Computed values

Within DFT-r2SCAN, CaLaPTe (R3m) is found to have a computed Eg of 1.15 eV. Within HSE06+D3(BJ), monoclinic C22H8NiO6S12 (P21/c, no. 14) is found to have a computed Eg of 0.83 eV. monoclinic Ni2AgCu2Al5 (C2/m, no. 12) ((010) biaxial strain, ε = -1.2%) was studied in DFT-r2SCAN, where its computed Eg equals 0.00 eV. CaCu2O3 (Pmmn) (+1% biaxial strain in the (001) plane) was studied in DFT-HSE06, where its computed Eg equals 0.00 eV. Within DFT-r2SCAN, trigonal TiW3S7Te (P3m1, no. 156) is found to have a computed Eg of 0.00 eV. Within PBEsol+DMFT, RuGa2 (Fddd) (-0.5% biaxial strain in the (001) plane) is found to have a computed Eg of 0.00 eV. As measured, unstrained RuGa2 (Fddd) has an optical gap of 0.85 eV (298 K). monoclinic Mg3ZnS3Te (Pm, no. 6) was studied in PBE0, where its computed Eg equals 3.56 eV. rhombohedral TaVCo3Cu (R3m, no. 160) was studied in PBEsol+DMFT, where its computed Eg equals 0.00 eV.